DFT results

RbMnF4 in C2/m, transition: Curie | r2SCAN+U fit to orders, Monte Carlo | Curie temperature by the fit to orders 73 K
NiMn2F6 in P-31m, no. 162, transition: Curie | r2SCAN+U fit to orders, Monte Carlo | Curie temperature by the fit to orders 88 K
Ac2MnFeO6 in P-1, no. 2, transition: Curie | r2SCAN+U fit to orders, Monte Carlo | Curie temperature by the fit to orders 447 K
RbPtCrF6 in F-43m, no. 216 | r2SCAN+U fit to orders, Monte Carlo | Curie temperature by the fit to orders 213 K
Cd2Mn3O8 in C2/m, no. 12 | r2SCAN+U fit to orders, Monte Carlo | Curie temperature by the fit to orders 47 K
Ba3MnFe2O9 in P6_3mc, no. 186, transition: Curie | r2SCAN fit to orders, Monte Carlo | Curie temperature by the fit to orders 132 K
Fe3O4 in Imma, transition: Curie | r2SCAN+U fit to orders, Monte Carlo | Curie temperature by the fit to orders 681 K [experiment: Fe3O4 (magnetite, Fd-3m): Curie temperature = 575 °C (ferromagnetic Curie point)]
NbV3O6 in R3, no. 146, transition: Curie | r2SCAN+U fit to orders, Monte Carlo | Curie temperature by the fit to orders 386 K
KCr(SO4)2 in P-3 | r2SCAN+U fit to orders, Monte Carlo | Curie temperature by the fit to orders 4 K
silver chromium diselenide in R3m, no. 160, transition: Curie | r2SCAN fit to orders, Monte Carlo | Curie temperature by the fit to orders 180 K
CsFeO2 in Cc, transition: Curie | r2SCAN+U fit to orders, Monte Carlo | Curie temperature by the fit to orders 860 K
CsKFe2O4 in I-4, no. 82, transition: Curie | r2SCAN fit to orders, Monte Carlo | Curie temperature by the fit to orders 1156 K
iron(III) oxide in Imma, no. 74, transition: Curie | r2SCAN+U fit to orders, Monte Carlo | Curie temperature by the fit to orders 830 K [experiment: Fe2O3 (γ, Fd-3m): Curie temperature = 873 K (approximate)]
1T-MnO2 in P-3m1, transition: Curie | r2SCAN+U fit to orders, Monte Carlo | Curie temperature by the fit to orders 71 K
RbMnCl4 in R-3, transition: Curie | r2SCAN+U fit to orders, Monte Carlo | Curie temperature by the fit to orders 261 K
NaMnFeO4 in Pc, no. 7, transition: Curie | r2SCAN+U fit to orders, Monte Carlo | Curie temperature by the fit to orders 46 K